First-principles data

Calculations on Tc on Si's site in β-Si3N4 [P63/m] (charge +2, spin 1/2, about Cs symmetry, nucleus: N with 2 Si at 1.78 to 1.79 Å and 1 Tc at 1.83 Å, 1.83 Å from the atom with the most spin) with PBEsol on HSE06 geometries yield an isotropic part of the nitrogen-14 hyperfine tensor of -2.79 MHz, a ¹⁴N anisotropic hyperfine constant b (A∥ = a + 2b) of 2.03 MHz, a ¹⁴N quadrupole coupling constant e²qQ/h of 0.70 MHz and a Voronoi atomic spin population ρ of 0.024 electrons.

Calculations on a rhenium dopant on an aluminum site (ReAl) in wurtzite aluminum nitride (charge -1, spin 5/2, about C3v symmetry, nucleus: N with 3 Al at 1.84 to 1.85 Å and 1 Re at 2.15 Å, 2.15 Å from the atom with the most spin, mean of 3 alike) with HSE06 yield an isotropic part of the nitrogen-14 hyperfine tensor of 2.11 MHz, a ¹⁴N anisotropic hyperfine constant b (A∥ = a + 2b) of -0.20 MHz, a ¹⁴N quadrupole coupling constant e²qQ/h of 0.66 MHz, an asymmetry parameter η of 0.22, a Voronoi atomic spin population ρ of 0.203 electrons and a s contribution to the site's PAW-sphere spin magnetisation of 0.004 electrons.

Calculations on a magnesium dopant on a boron site complexed with a hydrogen interstitial (Mg_{B}–H_{i}) in h-boron nitride (at the measured lattice, charge +1, spin 1/2, about C1 symmetry, nucleus: N with 3 B at 1.44 to 1.45 Å, 2.42 Å from the atom with the most spin) with r²SCAN on HSE06 geometries (remark: in a test radical the isotropic part was over 25% off the all-electron value) yield an isotropic part of the nitrogen-14 hyperfine tensor of 6.92 MHz and a ¹⁴N anisotropic hyperfine constant b (A∥ = a + 2b) of 2.59 MHz.

Calculations on Pd on Ga's site in wurtzite GaN [P63mc] (charge +1, spin 1, about C3v symmetry, nucleus: N with 3 Ga at 1.94 to 1.98 Å and 1 Pd at 2.06 Å, 2.06 Å from the atom with the most spin, mean of 3 alike) with DD-PBE0 on HSE06 geometries yield an isotropic part of the nitrogen-14 hyperfine tensor of 13.2 MHz, a ¹⁴N anisotropic hyperfine constant b (A∥ = a + 2b) of 6.89 MHz, a ¹⁴N quadrupole coupling constant e²qQ/h of 1.83 MHz and a Voronoi atomic spin population ρ of 0.327 electrons.

Calculations on Al on Si's site next to B on Si's site in Si2N2O [Cmc21] (charge 0, spin 1, about C1 symmetry, nucleus: N with 1 B at 1.58 Å, 1 Si at 1.77 Å and 1 Al at 1.93 Å, with the most spin) with HSE06 yield an isotropic part of the nitrogen-14 hyperfine tensor of 13.8 MHz, a ¹⁴N anisotropic hyperfine constant b (A∥ = a + 2b) of 19.5 MHz, a ¹⁴N quadrupole coupling constant e²qQ/h of 4.68 MHz, an asymmetry parameter η of 0.48, a Voronoi atomic spin population ρ of 0.832 electrons and a s contribution to the site's PAW-sphere spin magnetisation of 0.020 electrons.

With r²SCAN on HSE06 geometries, we obtain for a nitrogen dopant on an oxygen site complexed with a nitrogen dopant on an oxygen site (NO–NO) in A-type lanthanum oxide (charge +3, spin 1/2, on the O site with 4 La at a mean 2.39 Å and the O site with 4 La at a mean 2.39 Å, about Ci symmetry, nucleus: N with 1 N at 1.18 Å and 4 La at 2.58 to 2.99 Å, part of the defect and with the most spin, mean of 2 alike) (remark: in a test radical the isotropic part was over 25% off the all-electron value) an isotropic part of the nitrogen-14 hyperfine tensor of 13.7 MHz and a ¹⁴N anisotropic hyperfine constant b (A∥ = a + 2b) of 22.1 MHz.

Calculations on a nitrogen dopant on an oxygen site complexed with a scandium dopant on a zirconium site (NO–ScZr) in monoclinic zirconia (charge -1, spin 1/2, on the O site with 4 Zr at a mean 2.21 Å, about C1 symmetry, nucleus: N with 3 Zr at 2.15 to 2.21 Å and 1 Sc at 2.56 Å, part of the defect and with the most spin) with DD-PBE0 on HSE06 geometries (remark: this charge is never the stable one) yield an isotropic part of the nitrogen-14 hyperfine tensor of 14.5 MHz, a ¹⁴N anisotropic hyperfine constant b (A∥ = a + 2b) of 35.3 MHz, a ¹⁴N quadrupole coupling constant e²qQ/h of 6.11 MHz and a Voronoi atomic spin population ρ of 0.798 electrons.

With r²SCAN on HSE06 geometries, we obtain for a lithium dopant on a magnesium site complexed with a nitrogen dopant on an oxygen site (LiMg–NO) in magnesium oxide (MgO) [Fm-3m] (charge +1, spin 1/2, about C1 symmetry, nucleus: N with 1 O at 1.44 Å, 1 Li at 1.90 Å and 3 Mg at 2.01 to 2.32 Å, part of the defect and with the most spin) (remark: this charge is never the stable one; in a test radical the isotropic part was over 25% off the all-electron value) an isotropic part of the nitrogen-14 hyperfine tensor of 47.8 MHz and a ¹⁴N anisotropic hyperfine constant b (A∥ = a + 2b) of 37.6 MHz.

Calculations on N on O's site next to N on O's site in HfSiO4 [I41/amd] (charge +1, spin 1/2, about C1 symmetry, nucleus: N with 1 N at 1.37 Å, 1 Si at 1.76 Å and 2 Hf at 2.25 to 2.39 Å, part of the defect, 1.37 Å from the atom with the most spin) with HSE06 (remark: a lower, rearranged state exists) yield an isotropic part of the nitrogen-14 hyperfine tensor of 11.5 MHz, a ¹⁴N anisotropic hyperfine constant b (A∥ = a + 2b) of 12.5 MHz, a ¹⁴N quadrupole coupling constant e²qQ/h of 4.31 MHz, an asymmetry parameter η of 0.83, a Voronoi atomic spin population ρ of 0.234 electrons and a s contribution to the site's PAW-sphere spin magnetisation of 0.007 electrons.